DFT results

We ran r2SCAN meta-GGA on the (11-22) PtBaAs surface (P-6m2) and found that its surface formation energy is 0.70 J/m^2.